Computed values

formula  theory  remark  harmonic lattice specific heat C_V at 500 K [J/g·K]  harmonic lattice specific heat C_V at 600 K [J/g·K]
amorphous Si5Te49Se46  r2SCAN+rVV10  a learned potential made the glass  0.245  0.246